a xenotime-type holmium arsenate(110) slab (7.5 Å thin film) was studied in GGA-PBEsol, where its ionization potential (IP) equals 6.45 eV.
A neutral As-on-In antisite (next to 3 As and 1 P) in In5Ga2P2As5 [Imm2] (28-atom cell, from the pure elements) was studied in r²SCAN (remark: doubtful: it includes the strain energy of another functional's geometry), where its formation enthalpy equals 2.08 eV.
Within HISS, Va_Au⁰ in AuCu2Mg [P4/mmm, No. 123] (simulation box of 32 atoms) is found to have an electronic density of states near the Fermi level (within about 0.4 eV) of 0.228 states/eV per atom.
A 2D sheet of Sn<sub>3</sub>GeS<sub>4</sub>Se<sub>4</sub> [Pm] (1 monolayer) was studied in HSE06+D3, where its ionization potential (IP) equals 6.47 eV.
Within r²SCAN, an iron trialuminide(001) slab [P4<sub>2</sub>/mnm] (12.6 Å thin film) is found to have a mean nearest-neighbour distance of 2.331 Å, a slab thickness between the outermost nuclei of 11.96 Å and a shortest nearest-neighbor distance of 2.298 Å.
Within PBEsol+D3(BJ), the (100) surface of GaAs [P42/mnm] (17.3 Å film) (remark: doubtful: it includes the strain energy of another functional's geometry) is found to have an E<sub>surf</sub> of 0.68 J m⁻². As measured, GaAs (F-43m) has a surface energy of 0.76 J/m² (single crystal, (110) face, double cantilever beam).
C substituting for Sn in Sn3Ge5 [P-43m] (8.33% C) was studied in LDA, where its electronic density of states near the Fermi level (within about 0.4 eV) equals 0.075 states/eV per atom.
Within SCAN, Pb<sub>4</sub>CdTe<sub>2</sub>S<sub>3</sub> [Immm] is found to have a m<sub>h</sub>* (harmonic average over directions) of 0.150 mₑ.
Within MACE-MPA-0 (machine-learned potential), HfGeN<sub>2</sub>O [Cc] is found to have a lowest Γ-point phonon frequency excluding acoustic modes (imaginary reported as negative) of 77.22 1/cm.
Within r²SCAN, Ga<sub>Pt</sub> in CrPt<sub>4</sub>PdP (chromium platinum palladium phosphide) [P4/mmm] (1 in every 16 substituted) is found to have an electronic density of states near the Fermi level (within about 0.4 eV) of 0.586 states/eV per atom, a spin polarization near the Fermi level of 64.41 %, a net spin magnetic moment per cell of 15.49 μB and a maximum atom-resolved spin moment of 3.562 μB.
Within r²SCAN, Pb<sub>In</sub> (site 3 of 3) in In<sub>3</sub>As<sub>2</sub>Sb [Cmc2<sub>1</sub>] (with 16.7% lead) is found to have a calculated gap between the highest occupied and lowest unoccupied levels of 0.000 eV.
Within GGA-PBEsol, Cl<sub>O</sub> (site 2 of 2) in a sheet of CoSb<sub>2</sub>O<sub>3</sub>Br<sub>2</sub> (1 in every 12 substituted) (remark: not the ground state) is found to have a net spin magnetic moment per cell of 11 μB and a maximum atom-resolved spin moment of 2.330 μB.